## substitutional nitrogen impurity (N_O) in an amorphous oxide of In and Zn in the atomic ratio 1:2, O site, d(O–Zn) = 1.96, 2.03 Å and d(O–In) = 2.06, 2.46 Å in the pristine structure
HISS results
remark: a learned potential made the glass; not checked against measurements, and a related check on crystals missed; a single hole may be bound too weakly; one site in one model
effective U of the defect: -0.05 eV

## vacant O site near the interface of the HfO2/SiO2 stack on the (001) face of Si, 0.1 Å into the amorphous HfO2 from interface 2, the first interface of SiO2 with HfO2, at a site bonded to 2 Hf + 1 Si
HISS results
remark: one site in one model; a nearby site is lower; a lower state of another sort isn't counted; the defect moves or rebonds away from this site; not converged with the cell's size; the same calculation in HSE06 missed its lab check
U_eff (q = 0): 1.59 eV

## O_i defect in amorphous In-Zn oxide, cation ratio In:Zn = 1:1, at a site where it rests at charge 0 as a peroxide ion, with O bonded to Zn at 1.94 Å, In at 2.22 Å, Zn at 2.38 Å, and O bonded to Zn at 1.95 Å, In at 2.28 Å, Zn at 2.47 Å
HISS results
remark: a learned potential made the glass; not checked against measurements, and a related check on crystals missed; a single hole may be bound too weakly; one site in one model
effective U of the defect: -1.17 eV

## substitutional nitrogen impurity (N_O) in an amorphous oxide of In and Zn in the atomic ratio 1:3, O site, d(O–Zn) = 1.92, 2.15 Å and d(O–In) = 2.17, 2.43 Å in the pristine structure
r²SCAN results
remark: a learned potential made the glass; not checked against measurements, and a related check on crystals missed; a single hole may be bound too weakly; one site in one model; includes a lasting rearrangement of the glass
effective U of the defect: 0.05 eV

## N on O's site in amorphous In-Ga-Zn oxide (In:Ga:Zn = 1:1:2), at an O site originally bonded to Zn at 1.97 Å, Zn at 2.07 Å, In at 2.13 Å, In at 2.29 Å
DD-PBE0 results
remark: a learned potential made the glass; not checked against measurements, and a related check on crystals missed; a single hole may be bound too weakly; one site in one model
effective U of the defect: 0.11 eV

## interstitial H near the interface of amorphous HfO2 on amorphous SiO2, 3.8 Å into the amorphous HfO2 from interface 1, bonded to 1 O at charge +1, bonded to 3 Hf at charge -1
TASK results
remark: one site in one model; the same calculation in HSE06 missed its lab check
U_eff (q = 0): -4.52 eV

## an N vacancy near the interface of Si3N4 on Si(001), 3.7 Å into the amorphous Si3N4 from interface 1, at a site bonded to 3 Si
TASK results
remark: one site in one model; the same calculation in HSE06 missed its lab check
U_eff (q = 0): 0.26 eV

## substitutional C on the Si site near the SiO2/4H-SiC(1-100) interface, 1.1 Å into the 4H-SiC from interface 1, at a site bonded to 3 C + 1 O
TASK results
remark: one site in one model; includes a wider rearrangement of the stack; its rebonding leaves an atom further out short of a bond; the same calculation in HSE06 missed its lab check
U_eff (q = +1): 0.27 eV

## N on O's site in amorphous Ga-Zn oxide (Ga:Zn = 1:1), at an O site originally bonded to Ga at 1.79 Å, Zn at 1.90 Å, Zn at 1.95 Å
r²SCAN results
remark: a learned potential made the glass; not checked against measurements, and a related check on crystals missed; a single hole may be bound too weakly; one site in one model; includes a lasting rearrangement of the glass
effective U of the defect: 0.62 eV

## self-trapped holes (a peroxide at charge +2) in amorphous InGaZnO4, on atoms within a few Å of an O site at the top of the valence band, originally bonded to Zn at 1.87 Å, Zn at 1.90 Å, In at 2.06 Å
HISS results
remark: a learned potential made the glass; not checked against measurements, and a related check on crystals missed; a single hole may be bound too weakly; one site in one model; a lower form of another sort isn't counted
effective U of the defect: -0.52 eV

## substitutional N at the O site in amorphous Ga2O3, O site, d(O–Ga) = 1.86, 1.94, 2.05, 2.08 Å in the pristine structure
r²SCAN results
remark: a learned potential made the glass; not checked against measurements, and a related check on crystals missed; a single hole may be bound too weakly; one site in one model
effective U of the defect: -0.20 eV

## interstitial O in amorphous In-Ga-Zn oxide (In:Ga:Zn = 2:3:1), at a site where it rests at charge 0 as a peroxide ion, with O bonded to Ga at 1.89 Å, In at 2.37 Å, and O bonded to Ga at 1.94 Å, In at 2.20 Å
HSE06 (relaxed in HSE06) results
remark: a learned potential made the glass; not checked against measurements, and a related check on crystals missed; one site in one model
effective U of the defect: -0.81 eV

## interstitial O near the interface of amorphous Al2O3 on amorphous InGaZn4O7, 0.6 Å into the amorphous InGaZn4O7 from interface 2, bonded to 1 In + 1 O + 1 Zn at charge 0, bonded to 1 Al + 2 In + 1 Zn at charge -2
HSE results
remark: one site in one model; not converged with the cell's size; this method missed its lab check
U_eff (q = -1): -0.42 eV

## interstitial O in amorphous In-Ga oxide (In:Ga = 1:5), at a site where it rests at charge 0 as a peroxide ion, with O bonded to Ga at 1.96 Å, Ga at 1.98 Å, and O bonded to In at 2.06 Å, In at 2.26 Å
HISS results
remark: a learned potential made the glass; not checked against measurements, and a related check on crystals missed; a single hole may be bound too weakly; one site in one model
effective U of the defect: -1.11 eV

## substitutional nitrogen impurity (N_O) in an amorphous oxide of In and Ga in the atomic ratio 2:1, O site originally coordinated by Ga (1.81 Å) and two In (2.14 and 2.28 Å)
HISS results
remark: a learned potential made the glass; not checked against measurements, and a related check on crystals missed; a single hole may be bound too weakly; one site in one model
effective U of the defect: 0.92 eV

## near-interface interstitial H atom in the pseudomorphic Al0.25Ga0.75N-on-GaN(0001) stack, 2.5 Å into the Al0.25Ga0.75N from interface 1, the Ga face, (0001), of GaN against Al0.25Ga0.75N, bonded to 1 Ga + 1 N at charge +1, bonded to 1 Al + 2 Ga at charge -1
HISS results
remark: one site in one model; its depth differs with its charge; the same calculation in HSE06 missed its lab check
U_eff (q = 0): -1.85 eV

## nitrogen substituting for oxygen in amorphous indium gallium zinc oxide (In:Ga:Zn = 1:1:4), on a fourfold-coordinated O site with Zn (1.91, 1.95, 1.96 Å) and In (2.18 Å) neighbors in the pristine host
HSE06 (relaxed in HSE06) results
remark: a learned potential made the glass; not checked against measurements, and a related check on crystals missed; one site in one model
effective U of the defect: 0.53 eV

## nitrogen substituting for oxygen in amorphous indium gallium zinc oxide (In:Ga:Zn = 4:2:3), O site originally coordinated by three In atoms at 2.05, 2.10 and 2.11 Å
DD-PBE0 results
remark: a learned potential made the glass; not checked against measurements, and a related check on crystals missed; a single hole may be bound too weakly; one site in one model
effective U of the defect: 1.04 eV

## O_i in a-In-Ga-Zn-O (In:Ga:Zn = 1:4:1), peroxo species when q = 0, r(O–Ga) = 1.95, 2.09 Å and, for the partner atom, r(O′–Ga) = 1.92, 1.96 Å
HISS results
remark: a learned potential made the glass; not checked against measurements, and a related check on crystals missed; a single hole may be bound too weakly; one site in one model
effective U of the defect: -0.13 eV

## V_O near the orthorhombic Hf0.5Zr0.5O2(100)/amorphous SiO2 interface, interface 1, 5.9 Å deep in orthorhombic Hf0.5Zr0.5O2, 1 bonds to Hf and 2 to Zr
HSE results
remark: one site in one model; this method missed its lab check
U_eff (q = +1): 0.44 eV
U_eff (q = 0): 0.98 eV
U_eff (q = -1): 0.08 eV

## interstitial O2 in amorphous In-Zn-O (In:Zn = 2:1), at a site beside a void where it rests at charge 0 as a triplet O2 molecule, with O bonded to no metal, and O bonded to Zn at 2.27 Å, Zn at 2.45 Å
DD-PBE0 results
remark: a learned potential made the glass; not checked against measurements, and a related check on crystals missed; one site in one model
effective U of the defect: 0.04 eV

## substitutional nitrogen impurity (N_O) in an amorphous oxide of In and Zn in the atomic ratio 5:1, O site originally coordinated by Zn (1.93 Å) and two In (2.10 and 2.14 Å)
r²SCAN results
remark: a learned potential made the glass; not checked against measurements, and a related check on crystals missed; a single hole may be bound too weakly; one site in one model; in a larger cell the conduction band may take its electrons
effective U of the defect: 0.19 eV

## +2 charged peroxide defect (self-trapped holes) in amorphous indium gallium zinc oxide (In:Ga:Zn = 3:1:2), on atoms within a few Å of an O site at the top of the valence band, originally bonded to Ga at 1.86 Å, Zn at 1.98 Å, Zn at 2.16 Å, In at 2.21 Å
HSE results
remark: a learned potential made the glass; not checked against measurements, and a related check on crystals missed; a single hole may be bound too weakly; one site in one model
effective U of the defect: -0.33 eV

## N on O's site in amorphous In-Ga oxide (In:Ga = 1:1), at an O site originally bonded to Ga at 1.82 Å, In at 2.03 Å, Ga at 2.11 Å
r²SCAN results
remark: a learned potential made the glass; not checked against measurements, and a related check on crystals missed; a single hole may be bound too weakly; one site in one model; includes a lasting rearrangement of the glass
effective U of the defect: -0.21 eV